Within r²SCAN, NdTa₃O₉ (P2₁/m) is found to have a density of 8.25 g/cm³ and an energy relative to the most stable decomposition products of -5 meV atom⁻¹.

Mg7SnSb8F40 (P1) was studied in r²SCAN, where its density equals 4.24 g/cm³, its energy relative to the most stable decomposition products equals 50 meV atom⁻¹ and its cohesive energy per atom equals 4.20 eV/atom.

HfZrRu₂H₆ (Fm-3m) was studied in r²SCAN, where its density equals 9.13 g/cm³, its energy relative to the most stable decomposition products equals 253 meV atom⁻¹, its cohesive energy per atom equals 4.05 eV/atom and its density of states at the Fermi level equals 0.65 per eV per atom.

Ta₂Be₃Al (P6₃/mmc) was studied in r²SCAN, where its density equals 9.21 g/cm³, its energy relative to the most stable decomposition products equals -10 meV atom⁻¹, its cohesive energy per atom equals 5.47 eV/atom and its density of states at the Fermi level equals 0.53 per eV per atom.

Within r²SCAN+rVV10, Ag₂CdSiTe₃S (Cm) is found to have a density of 5.64 g/cm³, an energy relative to the most stable decomposition products of 63 meV atom⁻¹ and a cohesive energy per atom of 3.14 eV/atom.

Fe₅Al₂Si (I4/mmm) was studied in r²SCAN, where its density equals 6.17 g/cm³, its energy relative to the most stable decomposition products equals 55 meV atom⁻¹, its cohesive energy per atom equals 4.59 eV/atom and its density of states at the Fermi level equals 0.58 per eV per atom.

Hf2TiN2 (Immm) was studied in r²SCAN, where its density equals 11.07 g/cm³, its energy relative to the most stable decomposition products equals 120 meV atom⁻¹, its cohesive energy per atom equals 6.92 eV/atom and its density of states at the Fermi level equals 0.51 per eV per atom.

Within r²SCAN+rVV10, tetragonal Sr₂ZnMoO₆ is found to have a density of 5.85 g/cm³, an energy relative to the most stable decomposition products of -13 meV atom⁻¹ and a cohesive energy per atom of 5.52 eV/atom.

GaAl₄Sb₅ (Imm2) was studied in r²SCAN+rVV10, where its density equals 4.50 g/cm³, its energy relative to the most stable decomposition products equals 1 meV atom⁻¹ and its cohesive energy per atom equals 3.43 eV/atom.

cubic sodium tungsten bronze Na₃W₄O₁₂ (Im-3) was studied in r²SCAN, where its density equals 7.33 g/cm³, its energy relative to the most stable decomposition products equals -2 meV atom⁻¹, its cohesive energy per atom equals 5.97 eV/atom and its density of states at the Fermi level equals 0.17 per eV per atom.

Ca₂Zn₂As₃ (C2/m) was studied in r²SCAN, where its density equals 4.76 g/cm³, its energy relative to the most stable decomposition products equals 8 meV atom⁻¹ and its cohesive energy per atom equals 3.18 eV/atom.

Within r²SCAN+rVV10, Pr₃TaO₄Cl₆ (P6₃/m) is found to have a density of 5.24 g/cm³ and an energy relative to the most stable decomposition products of 8 meV atom⁻¹.

Within DFT-LDA, BaSnSi3O9 (P-6c2) is found to have a density of 4.24 g/cm³ and an energy relative to the most stable decomposition products of -8 meV atom⁻¹.

MgSb₄Se₇ (P-3m1) was studied in r²SCAN+rVV10, where its density equals 5.63 g/cm³, its energy relative to the most stable decomposition products equals 24 meV atom⁻¹ and its cohesive energy per atom equals 3.12 eV/atom.

Zr₂VAl₃ (R-3m) was studied in r²SCAN, where its density equals 4.86 g/cm³, its energy relative to the most stable decomposition products equals -28 meV atom⁻¹, its cohesive energy per atom equals 5.00 eV/atom and its density of states at the Fermi level equals 0.22 per eV per atom.

Within r²SCAN, half-Heusler ScPdSb is found to have a density of 7.11 g/cm³, an energy relative to the most stable decomposition products of -202 meV atom⁻¹ and a cohesive energy per atom of 4.69 eV/atom.

Within r²SCAN+rVV10, Ba₃Zn₄ (Cmcm) is found to have a density of 5.35 g/cm³, an energy relative to the most stable decomposition products of 35 meV atom⁻¹, a cohesive energy per atom of 2.08 eV/atom and a density of states at the Fermi level of 0.70 per eV per atom.

YbAu₂In₄ (P2₁/m) was studied in r²SCAN+rVV10, where its density equals 10.85 g/cm³, its energy relative to the most stable decomposition products equals 4 meV atom⁻¹, its cohesive energy per atom equals 3.41 eV/atom and its density of states at the Fermi level equals 0.39 per eV per atom.

Cs₃GeSe₃ (C2/m) was studied in r²SCAN, where its density equals 4.25 g/cm³, its energy relative to the most stable decomposition products equals -13 meV atom⁻¹ and its cohesive energy per atom equals 3.12 eV/atom.

Pd₃₂B (Pm-3m) (ISPIN = 1) was studied in r²SCAN+rVV10, where its density equals 11.84 g/cm³, its cohesive energy per atom equals 4.53 eV/atom and its density of states at the Fermi level equals 1.91 per eV per atom.

TaV (P6₃/mmc) was studied in r²SCAN, where its density equals 12.22 g/cm³, its energy relative to the most stable decomposition products equals 22 meV atom⁻¹, its cohesive energy per atom equals 6.35 eV/atom and its density of states at the Fermi level equals 0.64 per eV per atom.

CsAs₃O₈ (C2/c) was studied in r²SCAN+rVV10, where its density equals 4.64 g/cm³, its energy relative to the most stable decomposition products equals -55 meV atom⁻¹ and its cohesive energy per atom equals 4.24 eV/atom.

TiPtSi (Pnma) was studied in r²SCAN, where its density equals 10.17 g/cm³, its energy relative to the most stable decomposition products equals -128 meV atom⁻¹, its cohesive energy per atom equals 6.07 eV/atom and its density of states at the Fermi level equals 0.14 per eV per atom.

Cu2Nb8O21 (C2/m) was studied in r²SCAN, where its density equals 5.87 g/cm³, its energy relative to the most stable decomposition products equals 12 meV atom⁻¹ and its cohesive energy per atom equals 6.48 eV/atom.